Relaxed structures from a DFT study of these cases:
- the reaction NiCl2* + PMe3(g) → NiCl2(PMe3)* at the added Ni atom (originally bonded to 3 Ni) on Ni(111) with an adatom
- the reaction NiCl2(PMe3)* → NiCl2(PMe3)(g) at the added Ni atom (originally bonded to 3 Ni) on Ni(111) with an adatom
- the reaction Ni* + 2 HCl(g) + PMe3(g) → NiCl2(PMe3)(g) + H2(g) at the added Ni atom (originally bonded to 3 Ni) on Ni(111) with an adatom
- the etch reaction Ni(s) + 2 HCl(g) + PMe3(g) → NiCl2(PMe3)(g) + H2(g) of bulk Ni (Fm-3m)
- the added Ni atom (originally bonded to 3 Ni) carrying 2 Cl on Ni(111) with an adatom
- the added Ni atom (originally bonded to 3 Ni) carrying 2 Cl and 1 PMe3 on Ni(111) with an adatom

They can include metastable forms and reference structures, such as a clean host or a free molecule. Learned potentials proposed many of the starting structures, and made any amorphous part.

A slab (C3Cl2H9Ni76P, net moment 57.1 μB), relaxed in r2SCAN+rVV10 with the first 25 atoms held:
91
Lattice="12.2514 0 0 6.1257 10.61 0 0 0 25" pbc="T T F"
Ni 1.225 0.707 6
Ni 3.675 0.707 6
Ni 6.126 0.707 6
Ni 8.576 0.707 6
Ni 11.026 0.707 6
Ni 2.45 2.829 6
Ni 4.901 2.829 6
Ni 7.351 2.829 6
Ni 9.801 2.829 6
Ni 12.251 2.829 6
Ni 3.675 4.951 6
Ni 6.126 4.951 6
Ni 8.576 4.951 6
Ni 11.026 4.951 6
Ni 13.477 4.951 6
Ni 4.901 7.073 6
Ni 7.351 7.073 6
Ni 9.801 7.073 6
Ni 12.251 7.073 6
Ni 14.702 7.073 6
Ni 6.126 9.195 6
Ni 8.576 9.195 6
Ni 11.026 9.195 6
Ni 13.477 9.195 6
Ni 15.927 9.195 6
Ni 2.455 1.411 7.96
Ni 4.914 1.426 7.997
Ni 7.359 1.427 7.989
Ni 9.788 1.431 8.002
Ni 12.249 1.416 7.97
Ni 3.678 3.534 7.967
Ni 6.117 3.523 7.964
Ni 8.609 3.538 8
Ni 11.01 3.549 7.999
Ni 13.478 3.535 7.971
Ni 9.787 5.646 8.035
Ni 4.918 5.669 8.001
Ni 7.348 5.664 7.961
Ni 12.249 5.658 7.974
Ni 14.707 5.657 7.971
Ni 6.124 7.771 7.983
Ni 8.579 7.761 7.993
Ni 11.025 7.777 7.976
Ni 13.477 7.781 7.969
Ni 15.929 7.782 7.975
Ni 7.353 9.897 7.974
Ni 9.801 9.903 7.973
Ni 12.252 9.907 7.976
Ni 14.702 9.906 7.98
Ni 17.152 9.906 7.976
Ni 7.332 4.242 9.817
Ni 1.236 2.114 9.939
Ni 11.048 2.101 9.948
Ni 2.456 4.245 9.95
Ni 4.872 4.239 9.939
Ni 12.288 4.244 9.934
Ni 13.493 6.372 9.947
Ni 7.351 8.522 9.946
Ni 9.81 8.498 9.944
Ni 11.013 10.593 9.95
Ni 13.479 10.58 9.949
Ni 0.002 0.001 9.954
Ni 2.451 0.004 9.951
Ni 3.657 2.118 9.951
Ni 6.107 2.111 10.015
Ni 6.115 6.371 10.027
Ni 8.563 6.367 10.035
Ni 11.055 6.386 9.96
Ni 15.913 6.369 9.957
Ni 12.259 8.488 9.952
Ni 14.704 8.481 9.954
Ni 17.14 8.501 9.952
Ni 15.937 10.599 9.953
Ni 8.586 2.119 10.053
Ni 9.877 4.248 10.188
Ni 8.102 4.222 11.944
Cl 7.222 2.096 12.043
Cl 7.197 6.297 12.095
H 12.619 3.783 12.335
H 11.585 6.491 12.298
P 10.272 4.442 12.402
H 11.572 2.396 12.677
C 11.738 3.453 12.897
H 9.946 6.8 12.907
C 10.789 6.111 12.951
C 9.233 3.93 13.911
H 8.148 4.15 13.899
H 11.924 3.583 13.967
H 11.178 6.062 13.972
H 9.356 2.864 14.09
H 9.634 4.509 14.745

A slab (C3Cl2H9Ni76P, net moment 57.5 μB), relaxed in r2SCAN+rVV10 with the first 25 atoms held:
91
Lattice="12.2514 0 0 6.1257 10.61 0 0 0 25" pbc="T T F"
Ni 1.225 0.707 6
Ni 3.675 0.707 6
Ni 6.126 0.707 6
Ni 8.576 0.707 6
Ni 11.026 0.707 6
Ni 2.45 2.829 6
Ni 4.901 2.829 6
Ni 7.351 2.829 6
Ni 9.801 2.829 6
Ni 12.251 2.829 6
Ni 3.675 4.951 6
Ni 6.126 4.951 6
Ni 8.576 4.951 6
Ni 11.026 4.951 6
Ni 13.477 4.951 6
Ni 4.901 7.073 6
Ni 7.351 7.073 6
Ni 9.801 7.073 6
Ni 12.251 7.073 6
Ni 14.702 7.073 6
Ni 6.126 9.195 6
Ni 8.576 9.195 6
Ni 11.026 9.195 6
Ni 13.477 9.195 6
Ni 15.927 9.195 6
Ni 2.448 1.412 7.964
Ni 4.9 1.411 7.98
Ni 7.369 1.427 8.006
Ni 9.784 1.428 7.997
Ni 12.248 1.414 7.979
Ni 3.686 3.541 8.002
Ni 6.119 3.532 7.957
Ni 8.566 3.532 8.008
Ni 11.025 3.53 7.959
Ni 13.478 3.533 7.973
Ni 4.904 5.659 7.984
Ni 7.353 5.672 7.983
Ni 9.797 5.664 7.972
Ni 12.248 5.659 7.975
Ni 14.701 5.656 7.978
Ni 6.126 7.766 8.001
Ni 8.573 7.772 7.984
Ni 11.025 7.781 7.977
Ni 13.476 7.782 7.975
Ni 15.927 7.782 7.978
Ni 7.349 9.898 7.974
Ni 9.797 9.898 7.976
Ni 12.252 9.907 7.981
Ni 14.702 9.908 7.978
Ni 17.151 9.906 7.979
Ni 6.099 2.089 9.938
Ni 7.318 4.242 9.928
Ni 12.267 4.241 9.942
Ni 9.862 4.262 9.91
Ni 15.892 6.383 9.946
Ni 1.23 2.117 9.956
Ni 3.656 2.103 9.957
Ni 11.05 2.119 9.951
Ni 4.863 4.227 9.99
Ni 14.687 4.243 9.957
Ni 6.113 6.401 10.015
Ni 8.611 6.361 9.992
Ni 11.035 6.372 9.964
Ni 13.471 6.369 9.956
Ni 7.358 8.496 9.955
Ni 9.8 8.488 9.953
Ni 12.252 8.486 9.959
Ni 14.695 8.49 9.956
Ni 17.143 8.501 9.957
Ni 6.13 10.606 9.957
Ni 8.573 10.607 9.955
Ni 11.017 10.597 9.96
Ni 13.471 10.595 9.961
Ni 15.93 10.6 9.957
Ni 8.582 2.134 10.101
Ni 8.691 4.706 11.826
Cl 6.142 5.001 11.871
Cl 8.672 2.456 12.337
H 10.274 7.949 12.631
H 12.034 5.701 12.683
P 9.731 5.729 13.398
H 8.693 7.911 13.418
C 11.495 5.309 13.549
C 9.719 7.547 13.483
H 11.609 4.224 13.554
H 10.179 7.896 14.411
H 11.92 5.731 14.462
C 9.046 5.239 15.018
H 9.101 4.155 15.113
H 7.997 5.534 15.07
H 9.595 5.709 15.838

A slab (C3Cl2H9Ni76P, net moment 57.4 μB), relaxed in r2SCAN+rVV10 with the first 25 atoms held:
91
Lattice="12.2514 0 0 6.1257 10.61 0 0 0 25" pbc="T T F"
Ni 1.225 0.707 6
Ni 3.675 0.707 6
Ni 6.126 0.707 6
Ni 8.576 0.707 6
Ni 11.026 0.707 6
Ni 2.45 2.829 6
Ni 4.901 2.829 6
Ni 7.351 2.829 6
Ni 9.801 2.829 6
Ni 12.251 2.829 6
Ni 3.675 4.951 6
Ni 6.126 4.951 6
Ni 8.576 4.951 6
Ni 11.026 4.951 6
Ni 13.477 4.951 6
Ni 4.901 7.073 6
Ni 7.351 7.073 6
Ni 9.801 7.073 6
Ni 12.251 7.073 6
Ni 14.702 7.073 6
Ni 6.126 9.195 6
Ni 8.576 9.195 6
Ni 11.026 9.195 6
Ni 13.477 9.195 6
Ni 15.927 9.195 6
Ni 2.447 1.418 7.967
Ni 4.896 1.414 7.97
Ni 7.365 1.425 8.005
Ni 9.802 1.416 7.975
Ni 12.236 1.425 8.004
Ni 3.691 3.543 8.009
Ni 6.101 3.529 7.961
Ni 8.58 3.531 7.977
Ni 11.014 3.538 7.985
Ni 13.476 3.536 7.98
Ni 9.798 5.639 8.019
Ni 4.905 5.656 7.991
Ni 7.345 5.669 7.966
Ni 12.246 5.656 7.976
Ni 14.701 5.656 7.98
Ni 6.13 7.76 8
Ni 8.581 7.78 7.965
Ni 11.022 7.778 7.973
Ni 13.473 7.781 7.97
Ni 15.927 7.78 7.98
Ni 7.35 9.903 7.971
Ni 9.797 9.906 7.971
Ni 12.248 9.906 7.973
Ni 14.701 9.903 7.974
Ni 17.155 9.901 7.977
Ni 7.336 4.213 9.831
Ni 6.108 2.099 9.943
Ni 12.27 4.263 9.941
Ni 8.587 6.417 9.941
Ni 15.896 6.381 9.946
Ni 9.803 8.506 9.943
Ni 15.924 10.573 9.942
Ni 2.451 0.003 9.956
Ni 1.239 2.119 9.952
Ni 3.667 2.11 9.962
Ni 8.558 2.092 10.011
Ni 11.048 2.107 10.001
Ni 4.898 4.241 10.043
Ni 14.689 4.244 9.961
Ni 6.132 6.371 10.036
Ni 11.038 6.385 9.962
Ni 13.469 6.374 9.959
Ni 7.357 8.507 9.952
Ni 12.249 8.491 9.955
Ni 14.689 8.486 9.956
Ni 17.149 8.493 9.953
Ni 6.133 10.601 9.955
Ni 11.021 10.606 9.955
Ni 13.463 10.59 9.956
Ni 9.777 4.284 10.077
Ni 7.943 5.246 11.805
Cl 9.828 2.785 11.858
Cl 5.667 5.238 12.097
H 11.093 6.876 12.603
H 8.792 8.565 12.752
H 11.133 5.294 13.393
P 8.919 6.262 13.447
C 10.738 6.308 13.469
C 8.449 8.011 13.63
H 7.362 8.093 13.674
H 11.108 6.781 14.382
H 8.889 8.446 14.53
H 8.852 4.508 15.108
C 8.512 5.544 15.076
H 7.43 5.554 15.213
H 8.985 6.105 15.884
